Simulation summary

1. Fr2YbAgF6 in Fm-3m: r2SCAN absolute difference between majority- and minority-spin VBM energies 0.11 eV, opposite-spin conduction band edge above the CBM 2.87 eV
2. SrCuNpS₃ in Cmcm, no. 63: r2SCAN absolute difference between majority- and minority-spin VBM energies 1.32 eV, opposite-spin conduction band edge above the CBM 0.41 eV